First-principles data

Calculations on P-for-Si substitution at the (131) twin interface in TiSi2 with the C54 structure (substituting on the most open Si site, one solute atom per 0.73 nm², with a the shortest axis and c the longest) with r2SCAN meta-GGA (remark: not checked against measurements) yield a bulk-to-segregation-site energy difference for the solute, substitutional in bulk TiSi2 as reference (negative = exothermic segregation) of 0.16 eV.